At the DFT (r2SCAN) level, ZrTaNi (Fmmm) shows a cell volume per atom of 16.6 Å^3/atom.
According to DFT (r2SCAN), TiCoB (P-62m) has a maximum ρλ over the transport axes of 136 ×10⁻¹⁶ Ω m².
At the r2SCAN + spin-orbit coupling level, Hg4SiSe6 (Cc) shows a spin-splitting energy ΔE (VB) of 22 meV, a linear-in-k valence-band spin-splitting parameter of 0.40 eV Å, a conduction-band spin splitting of 0.00 meV and a spin-splitting parameter α of the conduction band of 0.25 eV Å.
At the r2SCAN+rVV10 level, LiCu5I6 (P3m1) shows a formation energy per atom of -0.36 eV/atom.
According to DFT (r2SCAN), Ba2Au6GeSb (C2/m) has a Fermi-level DOS projected onto Ba 5d orbitals (per eV per Ba atom) of 0.46, a Fermi-level DOS projected onto Au 5d orbitals (per eV per Au atom) of 0.081, a Fermi-level DOS projected onto Ge 4s orbitals (per eV per Ge atom) of 0.090, a Fermi-level DOS projected onto Ge 4p orbitals (per eV per Ge atom) of 0.37, a Fermi-level DOS projected onto Sb 5s orbitals (per eV per Sb atom) of 0.041 and a Fermi-level DOS projected onto Sb 5p orbitals (per eV per Sb atom) of 0.49.
At the DFT (r2SCAN) level, Li2NpCl6 (P42/mnm) shows a Np spin moment magnitude (with SOC) of 2.73 Bohr magnetons.
At the DFT (r2SCAN) level, GaCr3S6 (P3m1) shows a per-atom electron population of the occupied Ga(4s) states of 1.0, a Ga 4s-band center vs. EF (occupied states) of -8.89 eV, a per-atom electron population of the occupied Ga(4p) states of 1.6, a per-atom electron population of the occupied Cr(3d) states of 4.7, a Cr 3d-band center vs. EF (occupied states) of -2.60 eV and a per-atom electron population of the occupied S(3p) states of 4.6.
According to DFT (r2SCAN), Sc2CoSb (P21/m) has a formation energy per atom of -0.61 eV/atom.
At the DFT (r2SCAN) level, Na4Nd3TmS8 (R-3m) shows an energy separation between the two highest valence bands of 0.00 eV.
According to DFT (r2SCAN), Sc2MoNi9 (P4/mmm) has a shear modulus of 91.3 GPa, a Young's modulus of elasticity of 235 GPa, a Poisson's coefficient ν of 0.29, a mass per unit volume of 8.17 g cm⁻³, an incompressibility K of 186 GPa and an elastic anisotropy (universal index) of 0.32.
According to DFT (r2SCAN), Co5Ni3 (I-4m2) has a saturation magnetisation μ_0M_s of 1.55 T and a spin polarization P at the Fermi energy of -64 %.
According to DFT (r2SCAN), Ag2Ga2Bi (I4/mmm) has a per-atom electron population of the occupied Bi(6s) states of 1.9, a Bi 6s-band center vs. EF (occupied states) of -10.81 eV, a per-atom electron population of the occupied Bi(6p) states of 3.3 and a Bi 6p-band center vs. EF (occupied states) of -2.73 eV.
At the DFT (r2SCAN) level, LiCdNp2O8 (C2/m) shows a total DOS at the Fermi energy calculated with SOC of 0.62 per eV per atom.
According to DFT (r2SCAN), Mg14GaSb (Amm2) has a stiffness matrix element C44 of 18.9 GPa, a stiffness matrix element C55 of 14.9 GPa and a stiffness matrix element C66 of 14.6 GPa.
According to r2SCAN+U, CaIrO3-type sodium nickel trifluoride has a nearest-neighbour Ni–F distance of 1.99 Å and a nearest-neighbour Na–F distance of 2.26 Å.
According to DFT (r2SCAN), Hf2ZrGa2 (P4/mbm) has a per-atom electron population of the occupied Ga(4p) states of 2.5 and a Ga 4p-band center vs. EF (occupied states) of -2.29 eV.
At the DFT (r2SCAN) level, Hf5MnZn4 (P4/mmm) shows a reflectivity at 450 nm of 51 %, a reflectivity at 550 nm of 55 %, a reflectivity at 633 nm of 55 % and a reflectivity at 650 nm of 55 %.
According to r2SCAN+rVV10, ZnBrCl (Cmc21) has a zinc electric field gradient (Vzz) of -0.94 ×10²¹ V/m², an EFG asymmetry parameter η at the Zn site of 0.26, a modulus of the zinc nuclear quadrupole coupling e²Qq/h of 2.77 MHz, a highest nuclear quadrupole resonance frequency of zinc of 0.820 MHz, a bromine electric field gradient (Vzz) of -26.9 ×10²¹ V/m² and an EFG asymmetry parameter η at the Br site of 0.54.
According to r2SCAN+rVV10, Ba2RuIrGe2 (P-4m2) has a Bader volume averaged over Ba sites of 32.7 Å3, a Bader volume averaged over Ru sites of 18.8 Å3, a Bader volume averaged over Ir sites of 21.8 Å3 and a Bader volume averaged over Ge sites of 24.0 Å3.
At the DFT (r2SCAN) level, MgAlO(PO4) (P21/c) shows an electron density-of-states effective mass of 0.50 m_0, a CB effective density of states at room temperature of 8.7e+18 per cm³, an energy separation between the two lowest conduction bands of 1.59 eV, a valence-band hole effective mass of 6.3 m_0, a mh* (DOS) of 7.4 m_0 and a NV (300 K) of 5.1e+20 per cm³.
At the DFT (r2SCAN) level, MgMn3Pd12 (P4/mmm) shows a Fermi-level DOS projected onto Mn 3d orbitals (per eV per Mn atom) of 0.22 and a Fermi-level DOS projected onto Pd 4d orbitals (per eV per Pd atom) of 0.89.
At the DFT (r2SCAN) level, Ti4CoC2 (Cmcm) shows a cobalt electric field gradient (Vzz) of -7.79 ×10²¹ V/m², an EFG asymmetry parameter η at the Co site of 0.45, a modulus of the cobalt nuclear quadrupole coupling e²Qq/h of 79.1 MHz, a highest nuclear quadrupole resonance frequency of cobalt of 16.6 MHz, a carbon electric field gradient (Vzz) of -0.27 ×10²¹ V/m² and an EFG asymmetry parameter η at the C site of 0.77.
At the r2SCAN+rVV10 level, Hf2NbTe2 (I4/mmm) shows a Fermi-level density of states of 0.43 per eV per atom.
At the r2SCAN+rVV10 level, K2MnGeTe4 (I-42m) shows an electron eff. mass (ab plane) of 0.38 m_0 and a c-axis electron effective mass of 0.42 m_0.
According to DFT (r2SCAN), Ti5WCo4 (P4/mmm) has a nearest-neighbour Ti–Co distance of 2.58 Å and a nearest-neighbour Ti–W distance of 2.70 Å.
At the DFT (r2SCAN) level, β-Ca3Al2N4 shows an aluminum electric field gradient (Vzz) of 1.42 ×10²¹ V/m², an EFG asymmetry parameter η at the Al site of 0.52, a modulus of the aluminum nuclear quadrupole coupling e²Qq/h of 5.02 MHz and a highest nuclear quadrupole resonance frequency of aluminum of 1.44 MHz.
At the DFT (r2SCAN) level, YbCu4Ga8 (I4/mmm) shows a formation energy per atom of -0.21 eV/atom.
According to DFT (r2SCAN), HfMn2 (R-3m) has a Fermi-level density of states of 0.63 per eV per atom.
According to r2SCAN+U, Sr4Fe3RuO12 (P4/mmm) has a Fermi-level density of states of 0.053 per eV per atom.
According to DFT (r2SCAN), Na2Bi5AuO11 (P4/mbm) has a theoretical energy gap of 1.32 eV.
At the DFT (r2SCAN) level, thorium digermanide (Cmcm) shows an imaginary part of the interband dielectric function at 0.5 eV of 65, an imaginary part of the interband dielectric function at 0.75 eV of 57, an imaginary part of the interband dielectric function at 1 eV of 35, an imaginary part of the interband dielectric function at 1.25 eV of 30, an imaginary part of the interband dielectric function at 1.5 eV of 22 and an imaginary part of the interband dielectric function at 2 eV of 19.
At the r2SCAN+rVV10 level, Sc3HfBi4 (Cmmm) shows an unscreened free-electron (Drude) plasma energy of 3.48 eV, a lowest bare plasma energy over all polarisations of 3.40 eV, an energy of the lowest-lying plasmon of 15.90 eV, a percentage of solar radiation absorbed by an opaque slab of 54 %, a visible light transmittance of a 10 nm film of 25 % and a width of the hyperbolic frequency range of 0.00 eV.